First-principles data

a-InZnO (In:Zn = 1:1), hydroxyl's H at an O vacancy holding two H (charge +2) | HSE06 on r2SCAN geometries (remark: such values missed their lab check, which had only other elements; a learned potential made the glass; some sites aren't minima in HSE06; some sites include a lasting rearrangement of the glass) | average absolute value of C_Q(²H) across 7 sites: 0.206 MHz | ²H nuclear quadrupole coupling constant C_Q (absolute value, minimum over 7 sites): 0.166 MHz | magnitude of the ²H NQCC C_Q, highest of 7 sites: 0.265 MHz | variability (1 SD) in the magnitude of the ²H QCC (C_Q) across 7 sites: 0.040 MHz
OH adsorbed on I-precovered Mo(321) with 6.3 I atoms per nm², 1.11 nm² cell | rev-vdW-DF2 | shortest O–Mo bond length between adsorbate and surface: 2.06 Å | intramolecular O–H bond length of the adsorbed species: 0.97 Å
In_Al defect near the interface between amorphous Al₂O₃ and the amorphous InGa₃Zn₂O₈ beneath it, 0.9 Å into the amorphous Al2O3 from interface 1, at a site bonded to 6 O | HISS (remark: one site in one model; shallow levels aren't counted) | charge state stable throughout the band gap of amorphous InGa₃Zn₂O₈: 0.00 e
Ni2Al3 (space group P-3m1), Mg migration by the vacancy mechanism, on Al's site, paired with a vacancy of Al | DFT (r2SCAN) | net Bader charge of the Mg atom in the transition state: 1.57 e | local magnetic moment on Mg in the transition state: 0 μ_B | saddle-point relaxation volume: 2.0 Å3 | nearest magnesium-nickel distance at the transition state: 2.49 Å | nearest magnesium-aluminum distance at the transition state: 2.75 Å